Relaxed structures from a DFT study of these cases:
- (dimethylamino)dimethyl(3,3,3-trifluoropropyl)silane adsorbed on amorphous HfO2 with 6.7 OH per nm²
- the reaction SiMe2(C2H4CF3)(NMe2) → SiMe2(C2H4CF3)* + NMe2* (SiMe2(C2H4CF3)(NMe2) = (dimethylamino)dimethyl(3,3,3-trifluoropropyl)silane) on amorphous HfO2 with 6.7 OH per nm²
- the reaction O-H* + SiMe2(C2H4CF3)(NMe2) → O-SiMe2(C2H4CF3)* + HNMe2 (SiMe2(C2H4CF3)(NMe2) = (dimethylamino)dimethyl(3,3,3-trifluoropropyl)silane) on amorphous HfO2 with 6.7 OH per nm²

They can include metastable forms and reference structures, such as a clean host or a free molecule. Learned potentials proposed many of the starting structures, and made any amorphous part.

A slab (C7F3H30Hf28NO63Si), relaxed in r2SCAN+rVV10 with the first 49 atoms held:
133
Lattice="11.0452 0 0 -0.3012 10.8186 0 0 0 35" pbc="T T F"
H 3.936 6.808 6
O 4.146 7.474 6.655
H 0.503 1.544 7.021
H 2.618 3.776 7.006
O 1.034 0.885 7.479
O 1.971 3.436 7.627
H 6.892 8.544 7.691
O 1.544 9.102 7.87
O 9.528 8.735 8.066
Hf 3.057 7.979 8.209
H 4.377 10.627 8.22
O 2.018 6.307 8.3
O 4.565 9.685 8.312
O 6.901 8.256 8.61
Hf -0.088 9.996 8.558
O 10.165 4.413 8.75
Hf 2.333 1.742 8.914
O 4.261 1.958 8.916
Hf 1.026 4.792 8.981
H 6.879 6.044 8.958
O 9.872 0.572 9.287
O 6.962 5.309 9.578
O 7.57 2.533 9.751
Hf 8.725 8.243 9.782
O 1.72 0.124 9.932
Hf 5.617 9.168 10.042
O 1.548 3.061 10.13
Hf 8.717 4.309 10.109
O 3.958 7.954 10.117
Hf 5.618 2.347 10.356
O 9.403 6.454 10.39
O 10.53 9.066 10.431
O 5.564 0.263 10.567
Hf 8.797 1.012 10.78
O 7.66 9.826 10.836
O 0.983 5.385 10.872
O 5.046 4.194 10.951
O 6.887 7.56 10.973
O 9.74 2.813 11.216
Hf 6.206 5.764 11.69
O 1.466 8.172 11.661
Hf 0.732 10.249 11.7
Hf -0.152 6.857 11.828
Hf 0.517 3.438 11.92
O 7.726 4.499 11.956
O 4.279 2.08 12.061
O 6.846 1.814 12.203
Hf 3.387 7.977 12.179
O 5.192 9.052 12.168
O 9.959 0.166 12.249
O 0.988 1.477 12.331
O 4.179 6.114 12.334
O 2.792 10.16 12.536
Hf 5.186 0.302 12.636
O 10.288 5.044 12.584
Hf 4.033 3.991 12.777
O 9.389 8.092 12.798
Hf 7.368 8.722 12.776
O 2.087 3.904 13.151
O 6.727 6.892 13.477
Hf 7.482 3.123 13.607
O 5.786 4.253 13.604
O 6.686 10.474 13.569
O 0.441 9.89 13.717
O 0.379 6.87 13.921
Hf 10.775 1.056 13.963
O -0.077 3.157 14.179
O 3.003 8.11 14.249
O 8.854 1.73 14.273
O 4.373 0.201 14.49
Hf 10.22 5.153 14.567
Hf 10.135 8.576 14.744
Hf 2.23 10.074 14.735
O 8.281 4.686 14.802
H 5.814 4.805 14.94
O 7.929 8.746 14.881
O 3.196 5.236 15.021
O 1.558 1.23 15.051
Hf 1.852 3.313 15.127
O 6.559 1.909 15.154
O 3.893 2.887 15.199
Hf 7.942 0.174 15.264
O 9.642 10.495 15.337
Hf 7.403 6.67 15.373
Hf 1.909 6.809 15.384
O 9.442 6.817 15.626
O 0.734 5.033 15.811
O 5.898 5.229 15.87
O 0.968 8.618 15.869
Hf 4.884 1.329 16.044
H 10.313 2.365 16.397
O 6.076 10.605 16.623
O 3.097 10.643 16.664
Hf 4.154 4.676 16.78
H 5.893 9.658 16.764
H 8.19 3.266 16.89
O 6.545 7.59 16.948
H 10.901 0.88 17.164
O 2.322 3.569 17.226
O 2.935 6.45 17.186
C 10.26 1.748 17.299
N 8.851 1.359 17.516
H 5.986 7.035 17.517
H 2.621 10.519 17.488
H 1.639 4.167 17.555
O 4.858 2.726 17.66
H 8.357 8.873 17.659
C 8.114 2.617 17.765
H 7.059 2.433 17.944
H 10.04 9.422 17.866
H 3.121 6.888 18.021
H 10.639 2.354 18.131
C 9.057 9.363 18.34
H 4.425 2.598 18.51
O 4.892 5.499 18.482
H 8.53 3.155 18.63
H 6.148 9.051 18.85
Si 8.783 0.219 18.905
H 6.38 0.767 18.969
H 5.596 5.045 18.951
H 9.157 8.704 19.209
F 3.927 10.426 19.471
C 7.035 0.189 19.621
C 6.139 9.611 19.788
H 10.98 0.752 19.986
C 9.926 0.827 20.258
F 4.149 8.432 20.292
C 4.716 9.655 20.268
H 9.724 1.863 20.542
H 6.69 9.012 20.518
H 7.051 0.703 20.588
H 9.774 0.215 21.152
F 4.605 10.167 21.511

A slab (C7F3H30Hf28NO63Si), relaxed in r2SCAN+rVV10 with the first 49 atoms held:
133
Lattice="11.0452 0 0 -0.3012 10.8186 0 0 0 35" pbc="T T F"
H 3.936 6.808 6
O 4.146 7.474 6.655
H 0.503 1.544 7.021
H 2.618 3.776 7.006
O 1.034 0.885 7.479
O 1.971 3.436 7.627
H 6.892 8.544 7.691
O 1.544 9.102 7.87
O 9.528 8.735 8.066
Hf 3.057 7.979 8.209
H 4.377 10.627 8.22
O 2.018 6.307 8.3
O 4.565 9.685 8.312
O 6.901 8.256 8.61
Hf -0.088 9.996 8.558
O 10.165 4.413 8.75
Hf 2.333 1.742 8.914
O 4.261 1.958 8.916
Hf 1.026 4.792 8.981
H 6.879 6.044 8.958
O 9.872 0.572 9.287
O 6.962 5.309 9.578
O 7.57 2.533 9.751
Hf 8.725 8.243 9.782
O 1.72 0.124 9.932
Hf 5.617 9.168 10.042
O 1.548 3.061 10.13
Hf 8.717 4.309 10.109
O 3.958 7.954 10.117
Hf 5.618 2.347 10.356
O 9.403 6.454 10.39
O 10.53 9.066 10.431
O 5.564 0.263 10.567
Hf 8.797 1.012 10.78
O 7.66 9.826 10.836
O 0.983 5.385 10.872
O 5.046 4.194 10.951
O 6.887 7.56 10.973
O 9.74 2.813 11.216
Hf 6.206 5.764 11.69
O 1.466 8.172 11.661
Hf 0.732 10.249 11.7
Hf -0.152 6.857 11.828
Hf 0.517 3.438 11.92
O 7.726 4.499 11.956
O 4.279 2.08 12.061
O 6.846 1.814 12.203
Hf 3.387 7.977 12.179
O 5.192 9.052 12.168
O 9.954 0.158 12.262
O 0.98 1.47 12.332
O 4.175 6.112 12.331
O 2.801 10.169 12.545
Hf 5.152 0.3 12.633
O 10.291 5.043 12.588
Hf 7.376 8.701 12.749
Hf 4.024 4.008 12.757
O 9.4 8.091 12.788
O 2.096 3.851 13.163
O 6.731 6.883 13.47
O 6.678 10.456 13.514
Hf 7.473 3.115 13.621
O 5.76 4.221 13.625
O 0.452 9.9 13.729
O 0.388 6.868 13.912
Hf 10.785 1.062 13.981
O -0.07 3.156 14.178
O 3.021 8.11 14.241
O 8.854 1.715 14.255
O 4.4 0.211 14.513
Hf 10.22 5.142 14.573
Hf 10.152 8.586 14.738
O 8.275 4.694 14.803
O 7.941 8.757 14.841
Hf 2.249 10.092 14.768
H 5.793 4.862 14.933
O 3.202 5.178 15.008
O 1.566 1.217 15.069
O 6.569 1.854 15.129
Hf 7.914 0.131 15.165
Hf 1.852 3.318 15.169
O 3.877 2.843 15.378
Hf 7.419 6.69 15.378
Hf 1.935 6.792 15.355
O 9.636 10.509 15.392
O 9.46 6.831 15.617
O 0.748 5.045 15.805
O 5.875 5.311 15.85
O 0.987 8.609 15.861
Hf 4.925 1.295 16.116
O 3.14 10.634 16.705
O 6.218 10.648 16.706
F 10.414 2.482 16.76
Hf 4.184 4.654 16.8
O 6.642 7.639 16.97
H 6.134 9.707 16.958
O 2.968 6.459 17.142
O 2.334 3.595 17.274
H 0.127 0.031 17.435
H 6.062 7.118 17.547
O 5.108 2.816 17.623
H 1.663 4.182 17.645
H 2.756 10.41 17.583
F 8.955 1.258 17.795
C 10.194 1.814 17.922
H 3.218 6.937 17.935
H 1.171 1.309 18.034
H 0.566 8.203 18.06
C 0.218 0.801 18.205
H 5.829 2.896 18.25
O 4.88 5.545 18.497
F 10.086 2.757 18.877
H 4.42 9.218 18.855
H 5.531 5.159 19.084
C 0.46 8.095 19.143
H 4.3 0.837 19.287
H 10.453 7.89 19.359
H 1.027 7.215 19.458
H 3.22 8.084 19.501
N 2.593 10.099 19.455
C 0.116 0.24 19.622
C 3.636 9.086 19.61
H 2.669 1.372 19.67
H 9.849 10.668 19.794
C 3.402 0.588 19.863
Si 0.988 9.647 20.017
H 0.254 1.044 20.351
H 4.111 9.131 20.6
H 3.678 0.618 20.928
C 0.976 9.394 21.872
H 1.64 8.576 22.164
H -0.027 9.14 22.225
H 1.297 10.291 22.408

A slab (C7F3H30Hf28NO63Si), relaxed in r2SCAN+rVV10 with the first 49 atoms held:
133
Lattice="11.0452 0 0 -0.3012 10.8186 0 0 0 35" pbc="T T F"
H 3.936 6.808 6
O 4.146 7.474 6.655
H 0.503 1.544 7.021
H 2.618 3.776 7.006
O 1.034 0.885 7.479
O 1.971 3.436 7.627
H 6.892 8.544 7.691
O 1.544 9.102 7.87
O 9.528 8.735 8.066
Hf 3.057 7.979 8.209
H 4.377 10.627 8.22
O 2.018 6.307 8.3
O 4.565 9.685 8.312
O 6.901 8.256 8.61
Hf -0.088 9.996 8.558
O 10.165 4.413 8.75
Hf 2.333 1.742 8.914
O 4.261 1.958 8.916
Hf 1.026 4.792 8.981
H 6.879 6.044 8.958
O 9.872 0.572 9.287
O 6.962 5.309 9.578
O 7.57 2.533 9.751
Hf 8.725 8.243 9.782
O 1.72 0.124 9.932
Hf 5.617 9.168 10.042
O 1.548 3.061 10.13
Hf 8.717 4.309 10.109
O 3.958 7.954 10.117
Hf 5.618 2.347 10.356
O 9.403 6.454 10.39
O 10.53 9.066 10.431
O 5.564 0.263 10.567
Hf 8.797 1.012 10.78
O 7.66 9.826 10.836
O 0.983 5.385 10.872
O 5.046 4.194 10.951
O 6.887 7.56 10.973
O 9.74 2.813 11.216
Hf 6.206 5.764 11.69
O 1.466 8.172 11.661
Hf 0.732 10.249 11.7
Hf -0.152 6.857 11.828
Hf 0.517 3.438 11.92
O 7.726 4.499 11.956
O 4.279 2.08 12.061
O 6.846 1.814 12.203
Hf 3.387 7.977 12.179
O 5.192 9.052 12.168
O 9.955 0.159 12.261
O 0.979 1.473 12.338
O 4.175 6.112 12.329
O 2.797 10.169 12.543
Hf 5.156 0.3 12.633
O 10.296 5.04 12.594
Hf 4.023 4.01 12.753
O 9.404 8.088 12.794
Hf 7.38 8.7 12.751
O 2.094 3.851 13.158
O 6.728 6.884 13.469
O 6.685 10.457 13.51
Hf 7.473 3.114 13.621
O 5.758 4.218 13.622
O 0.45 9.9 13.732
O 0.394 6.866 13.914
Hf 10.783 1.06 13.987
O -0.071 3.155 14.209
O 3.027 8.11 14.242
O 8.855 1.717 14.256
O 4.399 0.2 14.509
Hf 10.224 5.144 14.579
Hf 10.158 8.587 14.75
O 8.274 4.703 14.789
O 7.942 8.754 14.843
Hf 2.247 10.091 14.768
H 5.8 4.856 14.926
O 3.21 5.17 14.998
O 1.558 1.226 15.078
O 6.564 1.85 15.127
Hf 7.915 0.129 15.169
Hf 1.86 3.325 15.161
O 3.881 2.836 15.387
Hf 7.422 6.688 15.375
Hf 1.943 6.794 15.359
O 9.635 10.51 15.398
O 9.462 6.829 15.625
O 0.758 5.054 15.811
O 5.886 5.298 15.847
O 0.991 8.598 15.863
Hf 4.925 1.276 16.116
O 3.114 10.644 16.698
O 6.187 10.607 16.676
Hf 4.198 4.631 16.786
F 9.9 3.04 16.871
H 6.096 9.663 16.916
O 6.634 7.629 16.965
O 2.996 6.445 17.141
O 2.329 3.605 17.267
F 8.573 1.433 17.49
H 6.065 7.101 17.546
H 2.622 10.511 17.543
O 5.1 2.782 17.638
H 1.675 4.227 17.608
H 0.81 1.511 17.709
C 9.282 2.51 17.939
H 3.261 6.861 17.966
H 10.78 0.216 18.178
H 5.851 2.878 18.228
F 8.362 3.409 18.353
H 1.709 8.218 18.352
O 4.886 5.505 18.497
C 0.24 1.111 18.554
H 0.264 9.063 18.838
C 10.246 2.127 19.023
H 3.922 9.128 19.044
H 5.52 5.107 19.094
C 1.292 8.851 19.136
N 2.065 10.087 19.257
H 3.288 2.259 19.359
H 10.71 3.06 19.359
C 3.416 9.813 19.734
H 4.001 10.732 19.771
Si 1.479 0.64 19.885
H 9.646 1.744 19.852
H 1.273 8.288 20.081
C 2.665 2.032 20.227
H 2.114 2.946 20.467
H 3.427 9.35 20.732
H 3.309 1.811 21.081
H 10.535 10.252 21.278
C 0.561 0.188 21.457
H 0.075 1.059 21.902
H 0.948 10.606 22.206

A slab (C7F3H30Hf28NO63Si), relaxed in r2SCAN+rVV10 with the first 49 atoms held:
133
Lattice="11.0452 0 0 -0.3012 10.8186 0 0 0 35" pbc="T T F"
H 3.936 6.808 6
O 4.146 7.474 6.655
H 0.503 1.544 7.021
H 2.618 3.776 7.006
O 1.034 0.885 7.479
O 1.971 3.436 7.627
H 6.892 8.544 7.691
O 1.544 9.102 7.87
O 9.528 8.735 8.066
Hf 3.057 7.979 8.209
H 4.377 10.627 8.22
O 2.018 6.307 8.3
O 4.565 9.685 8.312
O 6.901 8.256 8.61
Hf -0.088 9.996 8.558
O 10.165 4.413 8.75
Hf 2.333 1.742 8.914
O 4.261 1.958 8.916
Hf 1.026 4.792 8.981
H 6.879 6.044 8.958
O 9.872 0.572 9.287
O 6.962 5.309 9.578
O 7.57 2.533 9.751
Hf 8.725 8.243 9.782
O 1.72 0.124 9.932
Hf 5.617 9.168 10.042
O 1.548 3.061 10.13
Hf 8.717 4.309 10.109
O 3.958 7.954 10.117
Hf 5.618 2.347 10.356
O 9.403 6.454 10.39
O 10.53 9.066 10.431
O 5.564 0.263 10.567
Hf 8.797 1.012 10.78
O 7.66 9.826 10.836
O 0.983 5.385 10.872
O 5.046 4.194 10.951
O 6.887 7.56 10.973
O 9.74 2.813 11.216
Hf 6.206 5.764 11.69
O 1.466 8.172 11.661
Hf 0.732 10.249 11.7
Hf -0.152 6.857 11.828
Hf 0.517 3.438 11.92
O 7.726 4.499 11.956
O 4.279 2.08 12.061
O 6.846 1.814 12.203
Hf 3.387 7.977 12.179
O 5.192 9.052 12.168
O 9.954 0.159 12.263
O 0.979 1.47 12.332
O 4.175 6.112 12.33
O 2.801 10.169 12.545
Hf 5.154 0.301 12.633
O 10.291 5.043 12.588
Hf 7.377 8.701 12.749
Hf 4.023 4.008 12.756
O 9.4 8.09 12.788
O 2.096 3.85 13.163
O 6.731 6.884 13.47
O 6.679 10.457 13.514
Hf 7.473 3.116 13.621
O 5.759 4.221 13.624
O 0.453 9.899 13.729
O 0.388 6.869 13.912
Hf 10.786 1.062 13.982
O -0.069 3.156 14.18
O 3.021 8.108 14.241
O 8.854 1.714 14.254
O 4.399 0.216 14.512
Hf 10.219 5.143 14.573
Hf 10.153 8.586 14.739
O 8.274 4.696 14.802
O 7.941 8.757 14.841
Hf 2.251 10.094 14.766
H 5.79 4.864 14.933
O 3.2 5.176 15.009
O 1.57 1.217 15.068
O 6.569 1.854 15.129
Hf 7.916 0.132 15.165
Hf 1.853 3.321 15.17
O 3.879 2.845 15.384
Hf 7.419 6.692 15.378
Hf 1.935 6.793 15.356
O 9.637 10.509 15.392
O 9.459 6.831 15.617
O 0.747 5.046 15.806
O 5.873 5.313 15.849
O 0.986 8.608 15.861
Hf 4.927 1.294 16.118
O 3.145 10.626 16.702
O 6.221 10.652 16.71
F 10.415 2.467 16.765
Hf 4.183 4.652 16.801
O 6.641 7.639 16.971
H 6.138 9.712 16.965
O 2.967 6.458 17.143
O 2.328 3.599 17.276
H 0.151 0.02 17.444
H 6.059 7.117 17.544
O 5.096 2.812 17.627
H 1.657 4.189 17.641
H 2.773 10.382 17.579
F 8.979 1.234 17.82
C 10.214 1.8 17.932
H 3.222 6.945 17.929
H 1.197 1.308 18.02
H 0.553 8.195 18.065
C 0.249 0.796 18.207
H 5.772 2.879 18.303
O 4.886 5.543 18.496
H 4.415 9.095 18.818
F 10.108 2.746 18.885
H 5.561 5.17 19.065
C 0.451 8.091 19.149
H 4.392 0.727 19.269
H 10.441 7.91 19.372
N 2.63 10.047 19.441
H 1.001 7.2 19.462
H 3.202 8.015 19.531
C 0.169 0.247 19.63
H 2.774 1.331 19.608
C 3.648 9.008 19.597
C 3.474 0.526 19.833
H 9.901 10.694 19.828
Si 1.019 9.633 20.016
H 0.337 1.054 20.35
H 4.151 9.067 20.572
H 3.733 0.57 20.901
C 1.02 9.384 21.872
H 1.664 8.549 22.159
H 0.014 9.16 22.237
H 1.37 10.273 22.401

A slab (C7F3H30Hf28NO63Si), relaxed in r2SCAN+rVV10 with the first 49 atoms held:
133
Lattice="11.0452 0 0 -0.3012 10.8186 0 0 0 35" pbc="T T F"
H 3.936 6.808 6
O 4.146 7.474 6.655
H 0.503 1.544 7.021
H 2.618 3.776 7.006
O 1.034 0.885 7.479
O 1.971 3.436 7.627
H 6.892 8.544 7.691
O 1.544 9.102 7.87
O 9.528 8.735 8.066
Hf 3.057 7.979 8.209
H 4.377 10.627 8.22
O 2.018 6.307 8.3
O 4.565 9.685 8.312
O 6.901 8.256 8.61
Hf -0.088 9.996 8.558
O 10.165 4.413 8.75
Hf 2.333 1.742 8.914
O 4.261 1.958 8.916
Hf 1.026 4.792 8.981
H 6.879 6.044 8.958
O 9.872 0.572 9.287
O 6.962 5.309 9.578
O 7.57 2.533 9.751
Hf 8.725 8.243 9.782
O 1.72 0.124 9.932
Hf 5.617 9.168 10.042
O 1.548 3.061 10.13
Hf 8.717 4.309 10.109
O 3.958 7.954 10.117
Hf 5.618 2.347 10.356
O 9.403 6.454 10.39
O 10.53 9.066 10.431
O 5.564 0.263 10.567
Hf 8.797 1.012 10.78
O 7.66 9.826 10.836
O 0.983 5.385 10.872
O 5.046 4.194 10.951
O 6.887 7.56 10.973
O 9.74 2.813 11.216
Hf 6.206 5.764 11.69
O 1.466 8.172 11.661
Hf 0.732 10.249 11.7
Hf -0.152 6.857 11.828
Hf 0.517 3.438 11.92
O 7.726 4.499 11.956
O 4.279 2.08 12.061
O 6.846 1.814 12.203
Hf 3.387 7.977 12.179
O 5.192 9.052 12.168
O 9.959 0.166 12.25
O 0.988 1.478 12.334
O 4.181 6.115 12.337
O 2.793 10.162 12.538
Hf 5.184 0.301 12.637
O 10.287 5.044 12.585
Hf 4.035 3.99 12.783
O 9.389 8.097 12.786
Hf 7.367 8.725 12.771
O 2.088 3.907 13.151
O 6.733 6.891 13.478
Hf 7.483 3.12 13.61
O 5.788 4.255 13.612
O 6.685 10.476 13.561
O 0.445 9.894 13.714
O 0.378 6.873 13.917
Hf 10.774 1.056 13.964
O -0.079 3.155 14.18
O 2.998 8.11 14.248
O 8.853 1.724 14.281
O 4.381 0.183 14.499
Hf 10.211 5.153 14.567
Hf 10.134 8.578 14.729
Hf 2.231 10.073 14.735
O 8.277 4.678 14.813
O 7.933 8.756 14.87
H 5.819 4.803 14.956
O 3.195 5.242 15.025
O 1.552 1.229 15.06
O 6.558 1.905 15.148
Hf 1.847 3.315 15.126
O 3.89 2.886 15.191
Hf 7.939 0.162 15.262
O 9.647 10.491 15.338
Hf 7.392 6.676 15.372
Hf 1.899 6.811 15.383
O 9.432 6.826 15.599
O 0.729 5.034 15.802
O 5.898 5.235 15.884
O 0.967 8.625 15.867
Hf 4.886 1.334 16.04
H 10.235 2.353 16.441
O 6.063 10.599 16.611
O 3.077 10.671 16.688
Hf 4.145 4.686 16.785
H 5.912 9.646 16.771
O 6.486 7.67 16.877
H 8.049 3.103 17.022
H 10.924 0.882 17.147
O 2.311 3.575 17.224
O 2.913 6.446 17.191
C 10.235 1.706 17.324
H 2.468 10.705 17.428
N 8.858 1.22 17.549
H 1.627 4.177 17.545
H 5.939 7.142 17.479
O 4.861 2.75 17.639
H 8.363 8.782 17.581
H 10.065 9.255 17.777
C 8.04 2.411 17.868
H 3.077 6.886 18.028
H 7.01 2.13 18.058
H 10.59 2.307 18.169
F 8.73 6.132 18.336
C 9.102 9.167 18.293
F 10.805 6.775 18.366
H 4.569 2.663 18.549
O 4.878 5.506 18.494
H 8.43 2.942 18.749
Si 8.853 0.039 18.905
H 5.653 5.105 18.895
H 6.087 10.48 19.011
C 9.659 6.789 19.067
C 9.227 8.18 19.457
C 6.87 10.773 19.709
H 0.054 0.547 19.905
H 8.276 8.059 19.982
C 10.057 0.618 20.222
H 6.902 0.915 20.154
F 9.869 6.028 20.171
H 9.963 8.519 20.19
H 9.869 1.655 20.512
H 6.895 10.042 20.523
H 9.941 0.009 21.122

A slab (C7F3H30Hf28NO63Si), relaxed in r2SCAN+rVV10 with the first 49 atoms held:
133
Lattice="11.0452 0 0 -0.3012 10.8186 0 0 0 35" pbc="T T F"
H 3.936 6.808 6
O 4.146 7.474 6.655
H 0.503 1.544 7.021
H 2.618 3.776 7.006
O 1.034 0.885 7.479
O 1.971 3.436 7.627
H 6.892 8.544 7.691
O 1.544 9.102 7.87
O 9.528 8.735 8.066
Hf 3.057 7.979 8.209
H 4.377 10.627 8.22
O 2.018 6.307 8.3
O 4.565 9.685 8.312
O 6.901 8.256 8.61
Hf -0.088 9.996 8.558
O 10.165 4.413 8.75
Hf 2.333 1.742 8.914
O 4.261 1.958 8.916
Hf 1.026 4.792 8.981
H 6.879 6.044 8.958
O 9.872 0.572 9.287
O 6.962 5.309 9.578
O 7.57 2.533 9.751
Hf 8.725 8.243 9.782
O 1.72 0.124 9.932
Hf 5.617 9.168 10.042
O 1.548 3.061 10.13
Hf 8.717 4.309 10.109
O 3.958 7.954 10.117
Hf 5.618 2.347 10.356
O 9.403 6.454 10.39
O 10.53 9.066 10.431
O 5.564 0.263 10.567
Hf 8.797 1.012 10.78
O 7.66 9.826 10.836
O 0.983 5.385 10.872
O 5.046 4.194 10.951
O 6.887 7.56 10.973
O 9.74 2.813 11.216
Hf 6.206 5.764 11.69
O 1.466 8.172 11.661
Hf 0.732 10.249 11.7
Hf -0.152 6.857 11.828
Hf 0.517 3.438 11.92
O 7.726 4.499 11.956
O 4.279 2.08 12.061
O 6.846 1.814 12.203
Hf 3.387 7.977 12.179
O 5.192 9.052 12.168
O 9.959 0.163 12.261
O 0.983 1.478 12.341
O 4.175 6.116 12.329
Hf 5.158 0.3 12.634
O 10.296 5.039 12.595
O 2.793 10.182 12.552
Hf 7.385 8.696 12.746
Hf 4.032 4 12.78
O 9.408 8.092 12.791
O 2.087 3.888 13.155
O 6.739 6.888 13.473
O 6.696 10.46 13.488
Hf 7.488 3.133 13.603
O 5.784 4.255 13.606
O 0.452 9.905 13.73
O 0.385 6.868 13.92
Hf 10.784 1.06 13.988
O -0.075 3.153 14.213
O 3.023 8.119 14.243
O 8.861 1.726 14.264
O 4.449 0.118 14.536
Hf 10.222 5.15 14.58
O 8.277 4.714 14.78
Hf 10.159 8.593 14.75
O 7.948 8.764 14.836
Hf 2.251 10.08 14.758
H 5.8 4.877 14.919
O 3.227 5.223 14.996
Hf 7.911 0.133 15.143
O 1.557 1.227 15.077
O 6.566 1.874 15.08
Hf 1.86 3.315 15.138
O 3.894 2.855 15.215
Hf 7.422 6.702 15.386
Hf 1.94 6.791 15.364
O 9.629 10.52 15.4
O 9.469 6.839 15.636
O 0.76 5.029 15.807
O 5.88 5.321 15.84
O 0.994 8.618 15.858
Hf 4.922 1.356 16.057
O 6.235 10.72 16.707
O 3.072 10.767 16.717
Hf 4.18 4.721 16.797
O 6.607 7.687 16.933
H 6.132 9.788 16.981
O 2.391 3.535 17.226
O 2.892 6.43 17.178
F 9.468 3.662 17.312
H 2.698 0.204 17.352
H 6.018 7.188 17.519
O 5.083 2.852 17.564
H 1.71 4.082 17.633
F 8.125 5.256 17.936
H 0.222 5.481 18.032
H 2.703 6.782 18.092
H 5.814 2.923 18.182
C 8.87 4.22 18.38
O 4.936 5.546 18.489
H 2.13 9.21 18.523
H 0.555 8.447 18.578
H 10.197 6.645 18.756
F 7.986 3.299 18.853
H 5.724 5.168 18.885
C 10.793 5.754 18.982
C 1.443 8.661 19.172
C 9.853 4.636 19.439
N 2.09 7.424 19.613
H 10.395 3.728 19.717
H 3.989 8.31 19.699
H 2.861 4.518 19.865
H 1.166 9.308 20.017
H 9.263 4.941 20.307
Si 1.055 6.174 20.274
C 3.327 7.718 20.339
H 3.853 6.796 20.576
C 2.125 4.694 20.653
H 1.529 3.787 20.771
H 3.141 8.29 21.26
H 2.676 4.838 21.586
H 10.544 7.578 21.622
C 0.184 6.753 21.828
H 10.649 5.949 22.289
H 0.905 7.096 22.575

A slab (C5F3H23Hf28O63Si), relaxed in r2SCAN+rVV10 with the first 49 atoms held:
123
Lattice="11.0452 0 0 -0.3012 10.8186 0 0 0 35" pbc="T T F"
H 3.936 6.808 6
O 4.147 7.473 6.655
H 0.503 1.544 7.021
H 2.618 3.776 7.005
O 1.034 0.885 7.479
O 1.971 3.436 7.627
H 6.892 8.544 7.691
O 1.544 9.102 7.869
O 9.528 8.735 8.066
Hf 3.057 7.979 8.209
H 4.377 10.627 8.22
O 2.018 6.307 8.3
O 4.565 9.685 8.311
O 6.901 8.257 8.61
Hf -0.088 9.996 8.559
O 10.165 4.413 8.75
Hf 2.333 1.742 8.914
O 4.261 1.958 8.916
Hf 1.026 4.792 8.981
H 6.879 6.044 8.958
O 9.872 0.572 9.287
O 6.962 5.309 9.578
O 7.571 2.533 9.751
Hf 8.725 8.243 9.782
O 1.72 0.124 9.932
Hf 5.617 9.168 10.042
O 1.548 3.061 10.13
Hf 8.717 4.309 10.109
O 3.958 7.954 10.117
Hf 5.618 2.347 10.356
O 9.403 6.454 10.389
O 10.53 9.066 10.431
O 5.564 0.263 10.567
Hf 8.797 1.012 10.78
O 7.66 9.826 10.836
O 0.983 5.385 10.872
O 5.046 4.194 10.951
O 6.887 7.56 10.973
O 9.74 2.813 11.216
Hf 6.206 5.764 11.69
O 1.466 8.172 11.661
Hf 0.733 10.249 11.7
Hf -0.152 6.857 11.828
Hf 0.517 3.438 11.92
O 7.726 4.499 11.956
O 4.279 2.079 12.061
O 6.846 1.814 12.203
Hf 3.387 7.977 12.179
O 5.192 9.052 12.168
O 9.956 0.163 12.262
O 0.98 1.476 12.337
O 4.174 6.112 12.329
O 2.794 10.174 12.544
Hf 5.158 0.3 12.633
O 10.297 5.04 12.599
Hf 7.385 8.705 12.746
Hf 4.027 4.004 12.767
O 9.405 8.089 12.792
O 2.092 3.875 13.162
O 6.729 6.89 13.463
O 6.69 10.462 13.505
Hf 7.481 3.124 13.609
O 5.772 4.243 13.612
O 0.448 9.899 13.728
O 0.388 6.869 13.92
Hf 10.787 1.062 13.99
O -0.066 3.154 14.211
O 3.021 8.107 14.239
O 8.859 1.727 14.257
O 4.42 0.155 14.519
Hf 10.227 5.141 14.585
O 8.271 4.708 14.79
Hf 10.158 8.589 14.753
O 7.946 8.759 14.837
Hf 2.245 10.079 14.754
H 5.792 4.869 14.923
O 3.219 5.196 15.022
O 1.569 1.221 15.07
O 6.568 1.873 15.11
Hf 7.919 0.138 15.16
Hf 1.863 3.319 15.162
O 3.897 2.852 15.305
Hf 7.42 6.695 15.359
Hf 1.936 6.795 15.37
O 9.632 10.516 15.391
O 9.458 6.83 15.63
O 0.765 5.057 15.806
O 5.882 5.303 15.848
O 0.997 8.609 15.861
Hf 4.928 1.304 16.083
O 3.111 10.655 16.701
O 6.207 10.658 16.681
Hf 4.189 4.649 16.806
F 9.892 3.184 16.907
O 6.622 7.657 16.933
H 6.114 9.721 16.943
O 2.346 3.588 17.25
O 2.982 6.449 17.173
H 7.455 4.09 17.332
H 2.506 10.71 17.445
H 6.02 7.15 17.494
O 5.01 2.763 17.607
H 1.659 4.148 17.629
F 8.471 1.779 17.75
C 9.094 2.965 17.983
H 3.137 6.937 17.984
C 8.114 4.083 18.205
H 8.689 5.015 18.19
H 5.517 2.813 18.419
O 5.021 5.396 18.501
F 9.915 2.769 19.029
H 7.46 7.194 19.405
C 7.338 3.937 19.515
H 6.939 2.917 19.601
Si 5.975 5.233 19.807
C 6.81 6.851 20.214
H 8.031 4.02 20.36
H 6.067 7.635 20.383
H 4.45 3.704 21.024
H 7.411 6.764 21.123
C 4.968 4.636 21.261
H 4.208 5.372 21.532
H 5.588 4.459 22.143
